Simulation summary

formula  space group  case  method  atomic volume [Å3/atom]
CaBi2HfO6 (calcium bismuth hafnium oxide)  R3  -2.4% isotropic strain within the (0001) plane  hybrid DFT (HSE06)  14.7
MgSc2Al  Fm-3m  -  CHGNet 0.3.0 (machine-learned potential)  21.1
AlSe (aluminum selenide)  R3m  -  r2SCAN+D3(BJ)  24.9
TaNb2N3 (tantalum niobium nitride)  P63/mmc  -  SCAN  10.7